Simulation summary

When interstitial Fe in wurtzite GaN in P63mc (charge +3, spin 5/2, about C3v symmetry, nucleus: Ga with 4 N at 1.88 to 2.06 Å and 1 Fe at 2.54 Å, 2.54 Å from the atom with the most spin, mean of 3 alike) is calculated with DFT-HSE06 (remark: the isotropic part lacks core polarization), the isotropic hyperfine parameter a(⁶⁹Ga) is -7.46 MHz and the Ga-69 dipolar hyperfine constant A_dip (A∥ = A_iso + 2A_dip) is -0.52 MHz.